Q: What does r²SCAN+U+rVV10 give for BaMnCl₅ (space group Cc, No. 9)?
A: The electrons per atom (filled shells, Ba 5p) is 6.0, the band centre from the valence band top (filled shells, Ba 5p) is -11.24 eV, the electrons per atom (filled shells, Mn 3d) is 5.1, the band centre from the valence band top (filled shells, Mn 3d) is -3.45 eV, the electrons per atom (filled shells, Cl 3p) is 5.6 and the band centre from the valence band top (filled shells, Cl 3p) is -1.79 eV.

Q: What does DFT-r2SCAN give for Nb₃V₈W (space group P3m1, No. 156)?
A: The electrons per atom (filled shells, Nb 4d) is 4.3, the band centre from the Fermi level (filled shells, Nb 4d) is -1.68 eV, the electrons per atom (filled shells, V 3d) is 4.0, the band centre from the Fermi level (filled shells, V 3d) is -1.43 eV, the electrons per atom (filled shells, W 5d) is 4.9 and the band centre from the Fermi level (filled shells, W 5d) is -1.93 eV.

Q: What does r²SCAN+rVV10 give for C₃₄H₂₂N₆O₁₄Zn₄ (space group P-1, No. 2)?
A: The electrons per atom (filled shells, Zn 3d) is 10, the band centre from the valence band top (filled shells, Zn 3d) is -4.21 eV, the electrons per atom (filled shells, C 2p) is 2.6, the band centre from the valence band top (filled shells, C 2p) is -4.86 eV, the electrons per atom (filled shells, O 2p) is 4.9 and the band centre from the valence band top (filled shells, O 2p) is -3.09 eV.

Task: estimate the DFT-r2SCAN result for Sr₆In₂O (space group Fm-3m, No. 225).
Answer: electrons per atom (filled shells, In 5s) 1.7, band centre from the Fermi level (filled shells, In 5s) -4.83 eV, electrons per atom (filled shells, In 5p) 3.7, band centre from the Fermi level (filled shells, In 5p) -0.76 eV, electrons per atom (filled shells, O 2p) 5.4 and band centre from the Fermi level (filled shells, O 2p) -4.78 eV

Q: What does DFT-r2SCAN give for BiPtSe (space group P3m1, No. 156)?
A: The electrons per atom (filled shells, Bi 6s) is 1.9, the band centre from the Fermi level (filled shells, Bi 6s) is -10.69 eV, the electrons per atom (filled shells, Bi 6p) is 2.8, the band centre from the Fermi level (filled shells, Bi 6p) is -2.92 eV, the electrons per atom (filled shells, Pt 5d) is 8.9 and the band centre from the Fermi level (filled shells, Pt 5d) is -3.16 eV.

Q: What does DFT-r2SCAN give for AgZn2WO6 (space group P1)?
A: The electrons per atom (filled shells, Ag 4d) is 9.4, the band centre from the valence band top (filled shells, Ag 4d) is -3.32 eV, the electrons per atom (filled shells, Zn 3d) is 9.9, the band centre from the valence band top (filled shells, Zn 3d) is -5.18 eV, the electrons per atom (filled shells, W 5d) is 3.1 and the band centre from the valence band top (filled shells, W 5d) is -5.08 eV.

Q: What does DFT-r2SCAN give for Cr₂MnRu (space group P4mm, No. 99)?
A: The electrons per atom (filled shells, Cr 3d) is 5.0, the band centre from the Fermi level (filled shells, Cr 3d) is -2.58 eV, the electrons per atom (filled shells, Mn 3d) is 5.5, the band centre from the Fermi level (filled shells, Mn 3d) is -3.02 eV, the electrons per atom (filled shells, Ru 4d) is 7.4 and the band centre from the Fermi level (filled shells, Ru 4d) is -2.80 eV.

Task: estimate the DFT-r2SCAN result for CsOsRhP2 (space group I-4m2).
Answer: electrons per atom (filled shells, Cs 5p) 6.0, band centre from the Fermi level (filled shells, Cs 5p) -9.42 eV, electrons per atom (filled shells, Os 5d) 7.2, band centre from the Fermi level (filled shells, Os 5d) -2.97 eV, electrons per atom (filled shells, Rh 4d) 8.3 and band centre from the Fermi level (filled shells, Rh 4d) -3.24 eV